Calculated properties

formula	symmetry	functional	net magnetic moment μ [Bohr magnetons per atom]
Mn2CoO3	P-3m1	revPBE	0.00